[transition-state theory with Eckart tunneling on ωB97M-V//ωB97X-D3(BJ)] gas-phase reaction RuO4 + SiF(OSiH3)3 → RuO3(OSi(OSiH3)3)F, second reactant: a molecular model of a fluoride; surface modeled: silica (remark: not checked against measurements; a lower saddle may exist): log10(k∞/k_coll) at 100 °C = -24.6, log10(k∞/k_coll) at 200 °C = -20.5, log10(k∞/k_coll) at 300 °C = -17.9, log10(k∞/k_coll) at 400 °C = -16.0
[transition-state theory with Eckart tunneling on ωB97M-V//ωB97X-D3(BJ)] gas-phase ligand exchange MoO2(acac)2 + Si2H6 → MoH(O)2(acac) + CH3C(O)CHC(CH3)OSiH2SiH3, acac: acetylacetonate (remark: not checked against measurements; part of the path wasn't followed, so the barrier may be higher): log10(k∞/k_coll) at 100 °C = -24.2, log10(k∞/k_coll) at 200 °C = -20.3, log10(k∞/k_coll) at 300 °C = -17.8, log10(k∞/k_coll) at 400 °C = -16.0
[transition-state theory with Eckart tunneling on ωB97M-V//ωB97X-D3(BJ)] bimolecular gas-phase exchange CrO2Cl2 + Zn(C2H5)2 → CrO2(C2H5)Cl + Zn(C2H5)Cl (remark: not checked against measurements): log10(k∞/k_coll) at 100 °C = -10.4, log10(k∞/k_coll) at 200 °C = -9.6, log10(k∞/k_coll) at 300 °C = -9.0, log10(k∞/k_coll) at 400 °C = -8.6
[transition-state theory with Eckart tunneling on ωB97M-V//ωB97X-D3(BJ)] gas-phase abstraction pathway from TiF4 + SiCl3 to TiF3 + SiCl3F (remark: not checked against measurements): log10(k∞/k_coll) at 100 °C = -9.5, log10(k∞/k_coll) at 200 °C = -8.5, log10(k∞/k_coll) at 300 °C = -7.9, log10(k∞/k_coll) at 400 °C = -7.4